Calculated properties

| crystal | space group | theory | enthalpy of mixing ΔH<sub>mix</sub> from the P4/mmm end members Sr<sub>3</sub>Lu<sub>2</sub>O<sub>5</sub>Te and Ba<sub>3</sub>Lu<sub>2</sub>O<sub>5</sub>Te [meV atom⁻¹] |
|---|---|---|---|
| Ba<sub>5</sub>SrLu<sub>4</sub>O<sub>10</sub>Te<sub>2</sub> | I4mm, no. 107 | DFT (PBEsol) | -7.774 |